When In4Al2P3As3 (Pmm2) is calculated with HSE06@PBE, the computed energy gap is 1.4 eV.